DFT results

WMoSe$_{4}$ [P$\bar{6}$m2, #187], -2.25% [0001] uniaxial strain
functional: PBE+D3(BJ)
strain-induced change in total energy: 2.511 meV/atom
uniaxial stress σ (positive in tension): -1.797 GPa

C14 TiMn$_{2}$, -1% biaxial strain parallel to (0001)
functional: PET-OMat-S (machine-learned potential)
strain-induced change in total energy: 2.358 meV/atom
average in-plane stress (tensile positive): -3.077 GPa

CdZn$_{2}$O$_{3}$ [Cmc2$_{1}$, #36], +2% biaxial strain parallel to (001)
functional: MACE-MPA-0 (machine-learned potential)
strain-induced change in total energy: 5.393 meV/atom
average in-plane stress (tensile positive): 3.089 GPa

Nb2Mo2CN3 [P2/m], -2% uniaxial strain along [010]
functional: SevenNet-0 (machine-learned potential)
strain-induced change in total energy: 2.333 meV/atom
uniaxial stress σ (positive in tension): -3.470 GPa

TiF$_{2}$Br$_{2}$ [Cmmm, #65], +1% biaxial strain parallel to (010)
functional: PBE+D3(BJ)
strain-induced change in total energy: 1.632 meV/atom
average in-plane stress (tensile positive): 1.430 GPa

TaWN$_{2}$ [P3m1, #156], -1.6% biaxial strain parallel to (0001)
functional: PET-OMAD-S (machine-learned potential)
strain-induced change in total energy: 6.885 meV/atom
average in-plane stress (tensile positive): -5.567 GPa

MgZnO$_{2}$ [P$\bar{4}$m2, #115], -2% biaxial strain parallel to (001)
functional: r²SCAN
strain-induced change in total energy: 3.341 meV/atom
average in-plane stress (tensile positive): -2.309 GPa

monoclinic GaAlO$_{3}$ [C2/m, #12], +1.8% [001]/[010] shear strain
functional: PET-MAD-S 1.6 (machine-learned potential)
strain-induced change in total energy: 0.597 meV/atom
τ$_{shear}$: 1.051 GPa

HfTiS$_{4}$ [P$\bar{3}$m1, #164], -1.2% [0001] uniaxial strain
functional: PBE+D3(BJ)
strain-induced change in total energy: 0.623 meV/atom
uniaxial stress σ (positive in tension): -0.646 GPa

Ta$_{6}$SnGe [Pm$\bar{3}$, #200], +1% biaxial strain parallel to (001)
functional: PET-OMat-S (machine-learned potential)
strain-induced change in total energy: 2.472 meV/atom
average in-plane stress (tensile positive): 2.197 GPa

CrNbO$_{4}$ [Cmmm, #65], +1.5% [010] uniaxial strain
functional: MACE-MPA-0 (machine-learned potential)
strain-induced change in total energy: 2.349 meV/atom
uniaxial stress σ (positive in tension): 4.352 GPa

TiHfCN [P4/mmm, #123], +1.6% [001] uniaxial strain
functional: PET-OMAD-S (machine-learned potential)
strain-induced change in total energy: 4.658 meV/atom
uniaxial stress σ (positive in tension): 8.284 GPa